Calculated properties

| Compound | Space group | Theory | Result |
|---|---|---|---|
| CsPuBS4 | P-1 | r2SCAN shifted to the HSE06 gap | n (λ = 589 nm, E at 31° to b) 2.02; 589 nm refractive index along an indicatrix axis inclined at 52° to a 2.51; principal refractive index at 589 nm (axis inclined 21° to c) 2.52 |
| monoclinic Sc2Te3 (scandium(III) telluride) | C2/c | r2SCAN+rVV10 shifted to the HSE06 gap | 589 nm refractive index along an indicatrix axis inclined at 17° to a 3.88; refractive index along the b axis at 589 nm 4.19; principal refractive index at 589 nm (axis inclined 36° to c) 4.77 |
| rhombohedral Hg1 O2 Ra1 | R-3m | r2SCAN+rVV10 shifted to the HSE06 gap | real part of the refractive index at 589 nm with the electric field perpendicular to c 1.83; refractive index nc at 589 nm 2.13 |
| C14H14Br2N4Pb | P2/c | r2SCAN+rVV10 shifted to the HSE06 gap | refractive index along the b axis at 589 nm 1.74; principal refractive index at 589 nm (axis inclined 12° to c) 1.84; 589 nm refractive index along an indicatrix axis inclined at 40° to a 2.15 |
| monoclinic O12 Si5 Tl4 | C2/c | r2SCAN shifted to the HSE06 gap | 589 nm refractive index along an indicatrix axis inclined at 19° to a 1.86; refractive index along the b axis at 589 nm 1.88; principal refractive index at 589 nm (axis inclined 24° to c) 1.89 |
| BaSr2Ge3O9 | P-1 | r2SCAN shifted to the HSE06 gap | 589 nm refractive index along an indicatrix axis inclined at 40° to a 1.75; principal refractive index at 589 nm (axis inclined 52° to c) 1.76; n (λ = 589 nm, E at 39° to b) 1.76 |
| orthorhombic As2 Fe2 K2 O9 | Pnma | r2SCAN+U shifted to the HSE06 gap | refractive index along the a axis at 589 nm 1.87; refractive index along the b axis at 589 nm 1.85; refractive index nc at 589 nm 1.80 |
| rhombohedral Cs2 F12 Mo3 Rb1 | R-3m | r2SCAN+U shifted to the HSE06 gap | real part of the refractive index at 589 nm with the electric field perpendicular to c 1.56; refractive index nc at 589 nm 1.60 |